Computed values

a freestanding (001)-oriented tetragonal ZrO<sub>2</sub> (P42/nmc) thin film with a thickness of 8 cation layers (indexing cell: 3.6 × 3.6 × 5.2 Å, surface substitution: O → 2 F, count on each face: 2 per 26 Å² cell) was studied in PBEsol on r²SCAN+rVV10 geometries (remark: not checked against measurements), where its energy of the crystal that it was cut from relative to the bulk monoclinic (P21/c) phase equals 78.7 meV per cation.
a free-standing (001) film of 6 cation layers cut from tetragonal (P42/nmc) HfO2 (indexed on a 3.6 × 3.6 × 5.2 Å cell, with 1 HF taken up on each face per 25 Å² cell) was studied in PBEsol on r²SCAN+rVV10 geometries (remark: not checked against measurements), where its energy of the crystal that it was cut from relative to the bulk monoclinic (P21/c) phase equals 134.8 meV per cation.
a free-standing (001) film of 6 cation layers cut from polar orthorhombic (Pca21) Hf0.5Zr0.5O2 (polar axis c, Hf and Zr in alternate planes, with 2 NH3 taken up on each face per 26 Å² cell, faces named by its polarization as cut) was studied in one-shot HSE06 on r²SCAN+rVV10 orbitals and geometries (remark: not checked against measurements), where its energy of the crystal that it was cut from relative to the bulk monoclinic (P21/c) phase equals 66.7 meV per cation.